Computed values

We ran DFT-PBEsol on boron atoms inserted at random interstitial positions in W [Im3̄m] (12.0 per 100 lattice sites) and found that its shortest distance from B to the nearest B is 1.75 Å, its shortest distance from B to the nearest W is 1.96 Å and its shortest distance from W to the nearest W is 2.49 Å.